First-principles data

Q: What does LDA give for the (100) surface of SrMg2Rh2 [P4/mbm] (7.8 Å film) (remark: doubtful: it includes the strain energy of another functional's geometry)?
A: The surface energy σ is 1.48 J/m².

Task: estimate the r2SCAN result for a neutral lutetium vacancy in B2LuO6Sc [R-3, #148] (40-atom simulation cell, with respect to the elemental phases).
Answer: energy of formation 15.58 eV